First-principles data

Nb2Ru6B [Fm-3m, No. 225], (111) surface, 18.2 Å film by HSE12 -> work function 4.59 eV
Rh4InSe8 [F-43m, No. 216], (001) surface, 5.3 Å film by r2SCAN+D3(BJ)-ATM -> work function 5.06 eV